DFT results

At the r2SCAN level, Zr2PbC (P63/mmc) shows an enthalpy of formation of -0.80 eV/atom.

At the r²SCAN+rVV10 level, monoclinic strontium tin oxide (SrSn2O3) (No. 14) (temperature: 300) shows a LTC in the direction of easiest heat flow at 300 K from the phonon Boltzmann equation at the r2SCAN level of 5.53 W m⁻¹ K⁻¹, a direction-averaged phonon thermal conductivity of the isotopically pure crystal at 300 K from the Boltzmann transport equation with r2SCAN of 3.45 W m⁻¹ K⁻¹, a four-phonon contribution to the total scattering rate of heat-carrying phonons at 300 K (BTE, r2SCAN) of 5.0 %, a phonon mean-free-path at a normalised accumulated thermal conductivity of 0.5 at 300 K (Peierls–Boltzmann equation, r²SCAN) of 28.5 nm, an aa component of the lattice thermal conductivity tensor at 300 K (BTE with r2SCAN force constants) of 1.41 W m⁻¹ K⁻¹ and a lattice contribution to the thermal conductivity along b at 300 K (Boltzmann transport, r2SCAN meta-GGA) of 5.53 W m⁻¹ K⁻¹.

According to Boltzmann equation in r²SCAN, rhombohedral Ni2FeSbO6 (No. 146) (remark: without scattering by spins) has a highest-to-lowest directional ratio of lattice thermal conductivity κ_l at 300 K obtained by solving the BTE with r2SCAN force constants of 1.02, a lattice thermal conductivity along the least conductive direction at 300 K (r2SCAN) of 12.38 W m⁻¹ K⁻¹ and a mean κ_lat at T = 300 K obtained by solving the phonon Boltzmann equation with r2SCAN force constants of 12.53 W m⁻¹ K⁻¹.

At the Eliashberg theory (on r²SCAN's linear response, with PBEsol's spin-orbit correction) level, MgHf3N4 (Pm-3m) shows a r2SCAN electronic specific heat coefficient γ, including any spin-orbit correction of 4.12 mJ/(mol K²), a superconducting transition temperature from anisotropic Eliashberg theory in r2SCAN, including any correction for spin-orbit coupling of 2.5 K, an electron-phonon coupling constant λ of 0.52, a superconducting critical temperature T_c from the isotropic Eliashberg equations of 2.5 K, an intrinsic London penetration depth from r²SCAN, with any correction for spin-orbit coupling of 36 nm and a r2SCAN superconducting coherence length in the clean limit, including any spin-orbit correction of 426 nm.